With DFT-r2SCAN, we obtain for Sr2AgSn6 in #38 an elastic constant (C11) of 68.4 GPa, an elastic constant (C12) of 28.1 GPa, an elastic constant (C13) of 22.6 GPa, an elastic constant (C22) of 83.7 GPa, an elastic constant (C23) of 26.8 GPa and an elastic constant (C33) of 79.4 GPa.